Computed values

| formula | case | method | remark | result |
|---|---|---|---|---|
| bare Ru(0001) | methoxo(methyl)bis(methylcyclopentadienyl)hafnium adsorbed, 1.01 nm² cell, gas at 10 Pa | transition-state theory on rev-vdW-DF2//r²SCAN+rVV10 | this method missed its lab check on desorption; crowded by its periodic images; the adsorbed molecule has a nearly broken bond | log10 θ_mol,eq (fractional, non-reactive) at 250 °C 0.0 |
| clean (110) surface of tungsten | reaction C4H4N* + H2O → pyrrole + OH* at a full inhibitor layer of pyrrole (bound by pyrrole → C4H4N* + ½ H2; 4.7 per nm²), lateral cell area: 1.48 nm² | optB88-vdW//r²SCAN+rVV10 | r2SCAN+rVV10 missed its lab check on layers' densities and losses | barrier height measured from the adsorbed state 0.83 eV; transition-state energy referenced to the reactants at infinite separation 0.36 eV; reaction energy to the adsorbed products, relative to the separated reactants -1.06 eV; reaction energy to the fully separated products, referenced to the separated reactants -0.04 eV; energy of desorption of the volatile product 1.01 eV |
| pristine TiN(100) | MoO2Cl2 adsorbed on a full inhibitor layer of 1,3-diisopropylimidazol-2-ylidene (bound by IiPr → C9H15N2* + ½ H2; 1.7 per nm²), less one molecule per cell,, lateral cell area: 1.78 nm² | r²SCAN+rVV10 | its electronic state is in doubt | shortest distance from the molecule's O to the surface's Ti 1.88 Å; shortest distance from the molecule's Mo to the surface's N 2.02 Å; height of the precursor Mo atom above the topmost heavy atom of the undisturbed layer -2.5 Å; Bader net charge of the adsorbate -1.74 e |
| bare C54-TiSi2(001) | reaction Hf(MeCp)2Me(OMe) → C14H19HfO* + H* (by C-H scission; Hf(MeCp)2Me(OMe) = methoxo(methyl)bis(methylcyclopentadienyl)hafnium), 1.57 nm² cell, gas at 10 Pa | transition-state theory on rev-vdW-DF2//r²SCAN+rVV10 | this method missed its lab check on sticking probabilities; a lower, reacted state exists; assumes that the H is carried off; the saddle may be that of another motion; the slab has a lower form; with estimated vibrations | lg(r_net / s⁻¹) per site, competing pathways excluded, T = 150 °C 4.1; lg(r_net / s⁻¹) per site, competing pathways excluded, T = 250 °C 4.1; lg(r_net / s⁻¹) per site, competing pathways excluded, T = 350 °C 4.0; lg(r_net / s⁻¹) per site, competing pathways excluded, T = 450 °C 4.0 |
| amorphous Si3N4 with 4.3 NH2 and 4.3 NH per nm² | reaction C4H11O3Si* + H2O → Si(nBu)(OH)3 + OH* at a full inhibitor layer of butyltrihydroxysilane (bound by Si(nBu)(OH)3 + NH2* → SiC4H11O3* + NH3; 3.4 per nm²), 1.16 nm² cell, gas at 10 Pa | transition-state theory on r²SCAN+rVV10 | this method missed its lab check on layers' densities and losses; its edge-sharing tetrahedra may be unusually reactive; one patch of a glass that a learned potential made; the slab has a lower form | lg(r_net / s⁻¹) per site, competing pathways excluded, T = 150 °C -15.0; lg(r_net / s⁻¹) per site, competing pathways excluded, T = 250 °C -12.2; lg(r_net / s⁻¹) per site, competing pathways excluded, T = 350 °C -10.3; lg(r_net / s⁻¹) per site, competing pathways excluded, T = 450 °C -8.9 |
| O-Mo(NtBu)2(NMe2)* on amorphous HfO2 (6.7 OH nm⁻²) formed from (tBuN)2(NMe2)2Mo and O-H* by HNMe2 elimination | reaction Mo(NtBu)2(NMe2)* + H2 → MoH(NtBu)(NHtBu)(NMe2)*, lateral cell area: 2.39 nm² | rev-vdW-DF2//r²SCAN+rVV10 | not checked against measurements; one patch of a glass that a learned potential made; other bonds change too; the reference surface relaxed to a lower form | barrier height measured from the adsorbed state 1.30 eV; transition-state energy referenced to the reactants at infinite separation 1.22 eV; reaction energy to the adsorbed products, relative to the separated reactants 0.05 eV |
| Si0.5Ge0.5(100) surface with each dimer's Si bearing OH and its Ge bearing H, on alternate sides of the dimer row | MoCl5 adsorbed, lateral cell area: 1.22 nm² | transition-state theory on HSE06-D3(BJ)//r²SCAN+rVV10 | not checked against measurements; its electronic state is in doubt; one random arrangement of the alloy | Arrhenius activation energy for molecular desorption (250 °C) 1.67 eV; log10 of the rate coefficient for molecular desorption in s⁻¹ at 150 °C -2.6; log10 of the rate coefficient for molecular desorption in s⁻¹ at 250 °C 1.2; log10 of the rate coefficient for molecular desorption in s⁻¹ at 350 °C 3.8; log10 of the rate coefficient for molecular desorption in s⁻¹ at 450 °C 5.6 |
| a-SiO2 (4.1 OH/nm²) | reaction O-H* + Ta(NtBu)(NMe2)3 → O-Ta(NHtBu)(NMe2)3* (Ta(NtBu)(NMe2)3 = (tert-butylimido)tris(dimethylamido)tantalum) at a full inhibitor layer of (dimethylamino)trimethylsilane (bound by SiMe3(NMe2) + H* → SiC3H9* + C2H7N; 2.8 per nm²), less one molecule per cell,, lateral cell area: 1.45 nm² | rev-vdW-DF2//r²SCAN+rVV10 | not checked against measurements; one patch of a glass that a learned potential made; the slab has a lower form | reaction energy to the adsorbed products, relative to the separated reactants -0.97 eV |
| amorphous MoO3 with 4.1 OH per nm² (a model of molybdenum's native oxide), carrying the product of O-H* + Ru(C6H6)(chd) → O-Ru(C6H6)(chd·H)* | reaction Ru(C6H6)(chd·H)* + H2 → Ru(chd·H)(H2)* + C6H6, lateral cell area: 1.46 nm² | rev-vdW-DF2//r²SCAN+rVV10 | not checked against measurements; one patch of a glass that a learned potential made; the precursor's own reaction is doubtful | reaction energy to the fully separated products, referenced to the separated reactants 0.82 eV |
| OH-terminated 4H-SiC(0001) (one OH per surface Si atom) | reaction O-H* + Hf(MeCp)2Me(OMe) → O-Hf(MeCp)2(OMe)* + CH4 (Hf(MeCp)2Me(OMe) = methoxo(methyl)bis(methylcyclopentadienyl)hafnium), 0.98 nm² surface unit cell, gas-phase pressure of 10 Pa | transition-state theory on r²SCAN+rVV10 | not checked against measurements; on the hexagonally stacked one of this polytype's two terraces | kB T² d ln k_des/dT for the gaseous product at 250 °C 0.07 eV; log10(ν_des / s⁻¹) of the gaseous product at 250 °C 13.4; log10[k_des(product) (s⁻¹)] at 250 °C 12.7 |
| (0001) facet of wurtzite-type ZnO bearing 5.6 bridging hydroxyl (OH) groups per square nanometer | reaction Ru(tmm)(CO)3 → RuC7H6O3* (in which the surface's O-H bond parts; Ru(tmm)(CO)3 = tricarbonyl(trimethylenemethane)ruthenium) at a full inhibitor layer of (dimethylamino)trimethylsilane (bound by SiMe3(NMe2) + H* → SiC3H9* + C2H7N; 2.8 per nm²), 1.44 nm² surface unit cell, gas-phase pressure of 10 Pa | transition-state theory on rev-vdW-DF2//r²SCAN+rVV10 | not checked against measurements; the polar slab has an unscreened field; the product can fall back, so it assumes a further step that takes 1 s; with estimated vibrations | lg(r_net / s⁻¹) per site, competing pathways excluded, T = 150 °C -31.4; lg(r_net / s⁻¹) per site, competing pathways excluded, T = 250 °C -28.3; lg(r_net / s⁻¹) per site, competing pathways excluded, T = 350 °C -26.2 |
| clean (110) surface of molybdenum | reaction [C6H5N]H* + InCp → [C6H5N]In* + CpH (InCp = (cyclopentadienyl)indium) at a full inhibitor layer of aniline (bound by aniline → C6H6N* + ½ H2; 2.6 per nm²), lateral cell area: 1.54 nm² | rev-vdW-DF2//r²SCAN+rVV10 | not checked against measurements | reaction energy to the adsorbed products, relative to the separated reactants 0.43 eV; reaction energy to the fully separated products, referenced to the separated reactants 0.87 eV |
| Si(100)-(2×1) in which every dimer bears one OH and one H, with the OH lined up on the same side of the row, compared with amorphous SiO2 at 4.1 OH per nm² | initial uptake of tetrakis(ethylmethylamido)hafnium with no inhibitor, at 10 Pa precursor | transition-state theory on HSE06-D3(BJ)//r²SCAN+rVV10 (no better than guessing on published processes) | r2SCAN+rVV10 missed its lab check on sticking probabilities; first steps on ideal surfaces, not a film's selectivity; one patch of a glass that a learned potential made; the slab has a lower form; this approach missed its lab check on selectivity; uptake on SiO2 may be too high; uptake on hydroxylated Si may be too high | lg of the hydroxylated Si/SiO2 uptake rate ratio at 150 °C 0.0; lg of the hydroxylated Si/SiO2 uptake rate ratio at 250 °C 0.0; lg of the hydroxylated Si/SiO2 uptake rate ratio at 350 °C 0.0 |
| wz-CoO(0001) with 5.7 bridging OH nm⁻², as a model of the native oxide on cobalt | HfCl4 adsorbed on a full inhibitor layer of butylphosphonic acid (bound by BuPO3H2 → PC4H10O3* + H*; 2.8 per nm²), less one molecule per cell,, lateral cell area: 1.40 nm² | transition-state theory on rev-vdW-DF2//r²SCAN+rVV10 | not checked against measurements; this method nearly closes the oxide's gap; with estimated vibrations | Arrhenius activation energy for molecular desorption (250 °C) 2.61 eV; log10 of the rate coefficient for molecular desorption in s⁻¹ at 150 °C -13.2; log10 of the rate coefficient for molecular desorption in s⁻¹ at 250 °C -7.3; log10 of the rate coefficient for molecular desorption in s⁻¹ at 350 °C -3.2 |
| bare Cu(111) | inhibitor layer of CF3C2H4SH (bound by CF3C2H4SH → C3H4SF3* + ½ H2), 1.48 nm² cell | optB88-vdW//r²SCAN+rVV10 | r2SCAN+rVV10 missed its lab check on layers' densities and losses | saturation coverage θ_sat (filled until no sites remain or further molecules gain over 0.9 eV less than the first) 6.1 molecules per nm² |
| disordered RuO2 layer on Ru(0001), with 3.8 OH per nm² (a model of ruthenium's native oxide) | reaction O-H* + HfCp(OMe)3 → O-Hf(OMe)3* + CpH (HfCp(OMe)3 = (cyclopentadienyl)trimethoxohafnium), 1.57 nm² cell, gas at 10 Pa | transition-state theory on r²SCAN+rVV10 | this method missed its lab check on sticking probabilities; includes a change of the surface's moments; includes a rearrangement of the surface; one patch of a glass that a learned potential made; other bonds change too; with estimated vibrations | lg(r_net / s⁻¹) per site, competing pathways excluded, T = 150 °C -6.4; lg(r_net / s⁻¹) per site, competing pathways excluded, T = 250 °C -1.8; lg(r_net / s⁻¹) per site, competing pathways excluded, T = 350 °C 0.7; lg(r_net / s⁻¹) per site, competing pathways excluded, T = 450 °C 0.9 |